Simulation summary

compound, symmetry, system, method, remark, result
BaSr5O6, C2/m, "(010) surface, 5.5 Å film", PBEsol, -, γ_surf 1.49 J/m^2
tetragonal Ti₄Ru₅Al, P4/mmm, "(101) face, 8.9 Å film", HSE06, -, calculated bandgap 0.00 eV
cubic Ag₇Al, Fm3̄m, -, PBEsol, doubtful, electronic density of states near the Fermi level (within about 0.4 eV) 0.251 states/eV per atom
monoclinic Pb₅HgTe₆, C2/m, -, PBEsol, -, isotropic shear modulus μ (Hill approximation) 15.67 GPa; isotropic Young's modulus in the Voigt–Reuss–Hill (VRH) scheme 42.12 GPa; Poisson's ratio from the Hill-averaged bulk and shear moduli 0.344; polycrystalline longitudinal elastic wave velocity v_l 2.778 km s⁻¹; transverse acoustic velocity v_T in polycrystalline form 1.354 km s⁻¹; elastic-constant Debye temperature T_D 142.0 K
tetragonal Ac₃O₄I, P4/mmm, "neutral point defect Xeᵢ, 32-atom cell", revPBE0, -, calculated largest energy gap near the Fermi level 4.511 eV; calculated HOMO-LUMO gap 4.511 eV
tetragonal HoCu₂Si₂, I4/mmm, "(100) face, 7.8 Å film", PBEsol, -, magnetic moment 0.73 μB/atom
Y4SiGeS2, I-4m2, "P substituting for Ge, 1 in 4", r2SCAN+SOC, -, electronic density of states near the Fermi level (within about 0.4 eV) 0.157 states/eV per atom
LiZn2GaSe4, I-42m, "Sn substituting for Ga, 1 in 4", PBE0, -, calculated largest energy gap near the Fermi level 1.480 eV; calculated HOMO-LUMO gap 0.000 eV